Simulation summary

Crystal	Space group	Case	Theory	Remark	Result
Zr₃ZnIn₂	P4/mmm	neutral O interstitial defect (Oᵢ), relative to the pure elements, supercell of 24 atoms	MACE-MPA-0 (machine-learned potential)	-	E_form -3.96 eV
Ca₄Cu₃Zn	Pmm2	neutral C interstitial defect (Cᵢ), relative to the pure elements, supercell of 32 atoms	DFT (PBEsol)	-	E_form 1.52 eV
AgCu₂PS₄	Pmn2₁	Au replacing Cu (AuCu), on 1 of 8 sublattice sites	HSE12	doubtful: the cell isn't fully relaxed	computed largest gap near E_F 3.006 eV; computed energy gap between occupied and unoccupied states 3.006 eV
SrAg₂GaSi	I4mm	-	DFT (PBEsol)	-	compression modulus 74 GPa
VCo₃Ni₃ (101̄0) surface	P6₃/m	slab thickness = 11.4 Å	r2SCAN meta-GGA	doubtful	surface energy per unit area 2.85 J/m^2
anti-CdCl2-type cesium oxide (112̄0) surface	-	slab thickness = 6.2 Å	DFT-LDA	-	ionization potential 2.69 eV
ordered Ba₀.₅Ca₀.₅GaSi	P6₃/mmc	neutral Si vacancy defect (VSi), 36-atom supercell	r²SCAN+SOC	-	near-Fermi-level density of states (DOS, window half-width ≈ 0.4 eV) 0.400 states/eV per atom
Y₂PtSi (010) surface	Amm2	slab thickness = 4.0 Å	HSE06 hybrid DFT	doubtful: this k-mesh is coarse for a metal	ionization potential 2.21 eV
AgCu₂Al₄	Fmm2	-	HSE12s	-	computed band gap 0.00 eV
Y3Ni2Si2	Immm	(010) surface, 4.1 Å film	r2SCAN meta-GGA	-	computed band gap 0.00 eV
Ca5AuZn4	P4/mmm	(110) surface, 7.6 Å film	r2SCAN meta-GGA	-	work function 3.01 eV
NbCrGaC (112̄0) surface	P6₃mc	slab thickness = 6.0 Å	r2SCAN meta-GGA	-	surface energy per unit area 2.45 J/m^2
VIr3	Pm-3m	Mg substituting for V, 25% Mg	r²SCAN+SOC	-	near-Fermi-level density of states (DOS, window half-width ≈ 0.4 eV) 0.685 states/eV per atom
Cd₆HgSe₇	R3m	Mg replacing Cd (MgCd) (site 4 of 6), on 1 of 18 sublattice sites	HSE06 hybrid DFT	-	computed largest gap near E_F 1.039 eV; computed energy gap between occupied and unoccupied states 1.039 eV
Zr5Se4	I4/m	(110) surface, 14.6 Å film	BEEF-vdW	-	near-Fermi-level density of states (DOS, window half-width ≈ 0.2 eV) 0.574 states/eV per atom
PdNiGe	P4/nmm	neutral Ge-on-Pd antisite (GePd), relative to the pure elements, supercell of 24 atoms	r²SCAN+rVV10	-	E_form 2.66 eV
PdAu₂Sn₆ (100) surface	C2/m	slab thickness = 20.2 Å	DFT (PBEsol)	-	surface energy per unit area 0.75 J/m^2
Zn₃Al (110) surface	P4/mmm	slab thickness = 11.8 Å	HSE06 hybrid DFT	doubtful: it includes the strain energy of another functional's geometry	surface energy per unit area 0.92 J/m^2
ordered TiNiGe₀.₅Si₀.₅ (110) surface	Pmc2₁	slab thickness = 9.7 Å	DFT-LDA	doubtful: it includes the strain energy of another functional's geometry	surface energy per unit area 3.08 J/m^2
BaSrMgGa₂As₄	Cm	-	r2SCAN meta-GGA	-	atomic volume 25.0 Å3/atom
M-yttrium niobate	-	Hf replacing Nb (HfNb), on 1 of 4 sublattice sites	MACE-MPA-0 (machine-learned potential)	-	substitution energy E_sub -0.75 eV
Ag₃SnSb	P2₁/m	-	HSE06 hybrid DFT	-	atomic volume 21.7 Å3/atom
beta1-Cu₃Al	Fm3̄m	Pd replacing Al (PdAl), 12.5% Pd doping	DFT (PBEsol)	-	near-Fermi-level density of states (DOS, window half-width ≈ 0.4 eV) 0.272 states/eV per atom
InAl4BAs6	P3m1	Sn substituting for In, 1 in 4	r²SCAN+rVV10	doubtful: it includes the strain energy of another functional's geometry	substitution energy E_sub 1.05 eV